Compound & Symmetry & System & Method & Remark & Result \\
\hline
CoThCl6 & C2/c & - & r2SCAN+U+rVV10 & - & calculated Eg (direct) 3.30 eV \\
monoclinic Ba₃Ni₂O₅ & C2, no. 5 & - & r2SCAN+U & - & E_form -2.10 eV atom⁻¹ \\
cubic SiF₄ & I4̄3m, no. 217 & - & the RPA on formation and cohesion (on r2SCAN's orbitals) & - & RPA energy of formation ΔEf -3.32 eV atom⁻¹; RPA cohesive energy 4.79 eV atom⁻¹ \\
orthorhombic MnAl₃Ge & Pmm2, no. 25 & - & DFT-r2SCAN & - & cell volume per atom 16.6 Å3/atom \\
triclinic YScZrO₅ & P1, no. 1 & - & DFT-r2SCAN & - & calculated density 5.02 g/cc; decomposition energy ΔEd (compound minus competing phases) 24 meV atom⁻¹; energy of cohesion 7.32 eV atom⁻¹ \\
Pd2HfO6 & Pnnm & - & DFT-r2SCAN & - & E_form -1.49 eV atom⁻¹ \\
orthorhombic BaAgZnO₃ & Cmc2₁, no. 36 & - & DFT-r2SCAN & - & cell volume per atom 15.0 Å3/atom \\
cubic TiSi₂N₄ & Fd3̄m, no. 227 & - & DFT-r2SCAN & - & E_form -1.13 eV atom⁻¹ \\
MnSi2 & Fddd & - & DFT-r2SCAN & - & cell volume per atom 11.6 Å3/atom \\
TiNb3VTe4 & Cm & double counting: fixed, bands: pbesol, kelvin: 600 & PBEsol+DMFT at 600 K with a fixed double counting, paramagnetic & - & PM-state E_gap (DMFT) 0.0 eV; ratio of the DMFT effective mass to the band mass 1.55; Sommerfeld constant per formula unit calculated within DMFT 24.8 mJ/(mol K²); largest screened local moment along one axis from paramagnetic DMFT 1.10 Bohr magnetons; largest instantaneous local magnetic moment along one axis from DMFT 2.22 Bohr magnetons \\
triclinic BaPdSc₂O₆ & P1̄, no. 2 & - & DFT-r2SCAN & - & cell volume per atom 13.6 Å3/atom \\
CuFeTaO4F2 & Pna21 & - & r2SCAN+U & - & calculated density 6.61 g/cc; decomposition energy ΔEd (compound minus competing phases) 55 meV atom⁻¹ \\
NaMoRe2O6 & P1 & - & DFT-r2SCAN & - & total magnetic moment per atom 0.00 μ_B/atom \\
monoclinic Mg₂NiTi₅N₈ & C2/m, no. 12 & - & DFT-r2SCAN & the magnetic order is undecided & largest site-resolved magnetic moment 0.74 Bohr magnetons; magnetization 0.05 T; abs((N_↑ − N_↓)/(N_↑ + N_↓)) at EF 7 %; ferromagnetic stabilization energy relative to the lowest competing magnetic order 0.0 meV per magnetic atom \\
orthorhombic TaOsIr & Ama2, no. 40 & - & DFT-r2SCAN & - & elastic shear modulus 86 GPa; modulus of elasticity 237 GPa \\
orthorhombic Hf₃P₄ & Cmmm, no. 65 & - & r2SCAN+rVV10 & - & calculated density 7.85 g/cc; decomposition energy ΔEd (compound minus competing phases) 153 meV atom⁻¹; energy of cohesion 6.02 eV atom⁻¹; electronic density of states at the Fermi level N(EF) 0.27 per eV per atom \\